DFT results

Compound & Symmetry & Case & Functional & Remark & Result \\
\hline
ordered Ag$_2$Te$_{0.5}$Se$_{2.5}$ & I4/m & (110) surface plane, 6.2 Å thin film & PBEsol & - & vacuum work function 5.2 eV \\
CN$_2$Nb$_3$ & P2$_1$ & - & TASK & - & density of states N(E) averaged over approximately E$_F$ ± 0.4 eV 0.320 states/eV per atom \\
MnSn$_2$ & I4/mcm & Lu$_\text{Sn}$, 1 of 16 replaced & HSE06 & - & density of states N(E) averaged over approximately E$_F$ ± 0.4 eV 0.423 states/eV per atom; spin polarization near E$_F$ -14.92 %; total magnetic moment per cell 32.07 μB; largest local magnetic moment (spin contribution) 4.330 μB \\
Al$_2$FeMnRh$_4$ & P4/mmm & - & PBEsol+DMFT & - & largest paramagnetic-state d-shell local moment at long times 3.931 μB; largest instantaneous d-shell moment m$_{inst}$ 4.042 μB \\
ordered Ga$_{0.5}$Al$_{0.5}$Cl$_2$ & P2$_1$/c & (001) surface plane, 9.4 Å thin film & HSE12 & - & calculated band-gap energy 5.7 eV \\
Ni$_4$PdSc$_5$ & P4/mmm & - & SevenNet-0 (machine-learned potential) & - & average volume per atom 16 A^3/atom \\
Ga$_2$InLa$_4$ & R$\bar{3}$m & (10$\bar{1}$1) surface plane, 13.4 Å thin film & HSE06 & doubtful: it includes the strain energy of another functional's geometry & E$_{surf}$ 0.8 J/m^2 \\
Al$_2$Ga$_3$InN$_6$ & P31m & O$_\text{N}$ (next to 1 Al and 3 Ga), 1 of 18 replaced & PBEsol & - & substitution energy E$_{sub}$ -0.9 eV \\
Ir$_3$RuSi$_2$ & Pmc2$_1$ & - & PET-MAD-S 1.6 (machine-learned potential) & - & formation enthalpy -0.5 eV/atom \\
ordered Mg$_{0.5}$Zn$_{1.5}$LaIn$_2$ & P$\bar{4}$m2 & Zn$_\text{In}^{0}$ (site 1 of 3), periodic cell with 30 atoms & r2SCAN+D3(BJ)-ATM & - & density of states N(E) averaged over approximately E$_F$ ± 0.4 eV 0.339 states/eV per atom \\
Fe2P2O7 & - & (010) film, about 12 Å thick, with Co for the outermost Fe & HSE06 & doubtful: this k-mesh is coarse for a metal & ionization energy 5.6 eV \\
Hf4SbAs2P & P-6m2 & (11-20) surface, 5.6 Å film & r2SCAN & - & average nearest-neighbor distance ⟨d$_{NN}$⟩ 2.584 Å; separation of the film's two opposite outermost atomic planes 4.450 Å; minimum interatomic distance 2.527 Å \\